Calculated properties

## Cu2MgPd3 (space group #164)
r²SCAN results
remark: metallic, and in good metals electrons carry most of the heat
electronic part of the thermal conductivity at 300 K derived from the electrical resistivity via the W–F law: 210 W/m-K
bulk modulus divided by modulus of rigidity: 2.76
longitudinal wave velocity: 4.83 km s⁻¹
speed of sound (transverse waves): 2.39 km s⁻¹
average speed of sound: 2.68 km s⁻¹
TD: 332 K
κph,min: 0.93 W/m-K

## InP3 (space group #166)
r²SCAN results
remark: metallic, and in good metals electrons carry most of the heat
electronic part of the thermal conductivity at 300 K derived from the electrical resistivity via the W–F law: 9.5 W/m-K
bulk modulus divided by modulus of rigidity: 2.15
longitudinal wave velocity: 4.76 km s⁻¹
speed of sound (transverse waves): 2.55 km s⁻¹
average speed of sound: 2.85 km s⁻¹
TD: 310 K
κph,min: 0.74 W/m-K